First-principles data

r2SCAN run on Hf3Si2 (space group P4/mbm), neutral Hf vacancy (6-fold site), 30-atom cell, Hf-rich finished: formation energy = 4.09 eV
SCAN+rVV10 run on Hg3Cd2STe4 (space group Cm), neutral cadmium-on-mercury antisite defect (site 2 of 3), supercell size: 30 atoms, reference: pure elements (remark: doubtful: it includes the strain energy of another functional's geometry) finished: formation energy = -0.58 eV